Simulation summary

normal spinel magnesium aluminate
functional: MACE-MPA-0+D3(BJ) (machine-learned potential)
energy of formation: -3.2 eV per atom
experiment: formation enthalpy -2310.4 kJ/mol (298 K)